The neutral C self-interstitial in VTaC2 (P3, trigonal) (36-atom cell) was studied in rMS-RPBEl, where its density of states within about 0.4 eV of the Fermi level equals 0.435 states/eV per atom.
Tl3InCu2Cl4Br4 (Amm2, orthorhombic) was studied in OFR2, where its density of states within about 0.4 eV of the Fermi level equals 0.404 states/eV per atom.
Within r2SCAN+rVV10, a neutral Ni vacancy in CoNiCu2 (P3m1, trigonal) (36-atom cell) is found to have a density of states within about 0.4 eV of the Fermi level of 0.685 states/eV per atom, a spin polarisation near the Fermi level of -58.51 % and a largest spin moment on one atom of 2.013 μB.
Within BEEF-vdW, Na substituting for Sr in Sr2N2I (P-1) (1 in 12) is found to have a density of states within about 0.4 eV of the Fermi level of 0.434 states/eV per atom.
Rh replacing Co in MgCoGe (P4/nmm, tetragonal) (1 in 8) was studied in AM05, where its density of states within about 0.4 eV of the Fermi level equals 0.600 states/eV per atom.
HfZrAs2S2 (C2, monoclinic) was studied in r2SCAN+D3(BJ)-ATM, where its density of states within about 0.4 eV of the Fermi level equals 0.162 states/eV per atom.
Within BEEF-vdW, HfPdSi (P2_1/m, monoclinic) is found to have a density of states within about 0.4 eV of the Fermi level of 0.331 states/eV per atom.
TaMnRh6 (P4/mmm, tetragonal) was studied in GGA-PBEsol, where its density of states within about 0.4 eV of the Fermi level equals 0.936 states/eV per atom, its spin polarisation near the Fermi level equals 25.24 % and its largest spin moment on one atom equals 3.094 μB.
Within r²SCAN, a neutral Mo vacancy (next to 6 Nb and 2 Ta) in TaNb3Mo4 (Pmmm) (32-atom cell) is found to have a density of states within about 0.4 eV of the Fermi level of 0.770 states/eV per atom.
A neutral Hf vacancy (site 3 of 4) in Hf3TiC2N2 (C2/m, monoclinic) (48-atom cell) was studied in HSE, where its density of states within about 0.4 eV of the Fermi level equals 0.184 states/eV per atom.
A neutral Cs interstitial in Cs2HgF6 (Fm-3m) (36-atom cell) was studied in DFT-LDA, where its density of states within about 0.4 eV of the Fermi level equals 0.553 states/eV per atom.
A neutral Cu vacancy (site 3 of 3) in Rh3Cu5 (R-3m, rhombohedral) (32-atom cell) was studied in r²SCAN, where its density of states within about 0.4 eV of the Fermi level equals 0.912 states/eV per atom.
Within BEEF-vdW, neutral Ti on the Zr site (site 2 of 2) in Zr2Ti2CrN5 (R3m, rhombohedral) (40-atom cell) is found to have a density of states within about 0.4 eV of the Fermi level of 0.389 states/eV per atom, a spin polarisation near the Fermi level of -4.79 %, a net spin moment of the cell of 9.115 μB and a largest spin moment on one atom of 2.441 μB.
Within r²SCAN, IrRh2Al3 (P4/mmm, tetragonal) is found to have a density of states within about 0.4 eV of the Fermi level of 0.280 states/eV per atom.
Within HSEsol, ZrAuCu4 (F-43m, cubic) is found to have a density of states within about 0.4 eV of the Fermi level of 0.348 states/eV per atom.
Nb5WC2N4 (Imm2, orthorhombic) was studied in GGA-PBEsol, where its density of states within about 0.4 eV of the Fermi level equals 0.314 states/eV per atom.
Within DFT-LDA, Ag replacing Al in L21 NbRu2Al (1 in 8) is found to have a density of states within about 0.4 eV of the Fermi level of 0.370 states/eV per atom.
Within v2-sregTM, In replacing Mo (site 3 of 3) in HfMoN2 (P312, trigonal) (1 in 9) is found to have a density of states within about 0.4 eV of the Fermi level of 0.334 states/eV per atom.
A neutral Sc vacancy in ScZrBi (I4/mmm) (30-atom cell) was studied in HSE, where its density of states within about 0.4 eV of the Fermi level equals 0.756 states/eV per atom.
Re substituting for Nb (7-fold site) in Nb5Se4 (I4/m) (1 in 15) was studied in GGA-PBEsol, where its density of states within about 0.4 eV of the Fermi level equals 0.573 states/eV per atom.
Within DFT-LDA, neutral C in an interstitial position in MgSc2Ge2 (P4/mbm, tetragonal) (30-atom cell) is found to have a density of states within about 0.4 eV of the Fermi level of 0.376 states/eV per atom.
Ba7Al4Ge9 (Fmm2, orthorhombic) was studied in r2SCAN+SOC, where its density of states within about 0.4 eV of the Fermi level equals 0.302 states/eV per atom.
A neutral La-on-Ag antisite in La2RhAgBi4 (P-4m2) (32-atom cell) was studied in GGA-PBEsol, where its density of states within about 0.4 eV of the Fermi level equals 0.599 states/eV per atom.
Within MVS, Cu replacing Ti in Ti2C (dititanium carbide) (I4_1/amd, tetragonal) (1 in 16) is found to have a density of states within about 0.4 eV of the Fermi level of 0.576 states/eV per atom.
Al substituting for As (next to 3 Pd and 6 Zr) in ZrPdAs (P31m) (1 in 9) was studied in GGA-PBEsol (remark: doubtful: the average over energy may be far from the value at the Fermi level itself, and can even change the other way), where its density of states within about 0.4 eV of the Fermi level equals 0.567 states/eV per atom.
Mn10B4GaGe (I422) was studied in DFT-LDA, where its density of states within about 0.4 eV of the Fermi level equals 0.955 states/eV per atom, its spin polarisation near the Fermi level equals 23.50 % and its largest spin moment on one atom equals 1.717 μB.
Neutral Nb on the Pd site in Ta2Nb5Pd (I4/mmm, tetragonal) (32-atom cell) was studied in HSE, where its density of states within about 0.4 eV of the Fermi level equals 0.875 states/eV per atom.
Ga substituting for Cr (4-fold site) in Cr23C6 (Fm-3m) (1 in 23) was studied in mBEEF, where its density of states within about 0.4 eV of the Fermi level equals 0.812 states/eV per atom.
Within BLYP, Pb3Sn2HgTe6 (Pm, monoclinic) is found to have a density of states within about 0.4 eV of the Fermi level of 0.197 states/eV per atom.
Within DFT-LDA, V5Cr (Cmmm, orthorhombic) is found to have a density of states within about 0.4 eV of the Fermi level of 1.386 states/eV per atom.
Within r2SCAN+SOC, Ir replacing Al in fluorite-type purple plague (1 in 16) is found to have a density of states within about 0.4 eV of the Fermi level of 0.341 states/eV per atom.
VCrGe2O8 (Imm2, orthorhombic) was studied in GGA-PBEsol, where its density of states within about 0.4 eV of the Fermi level equals 0.262 states/eV per atom, its spin polarisation near the Fermi level equals 98.58 %, its shear modulus (Hill average) equals 123.8 GPa, its Young's modulus (Hill average) equals 317.0 GPa, its highest zone-centre vibration of the computed cell equals 763.4 cm⁻¹ and its largest spin moment on one atom equals 1.966 μB.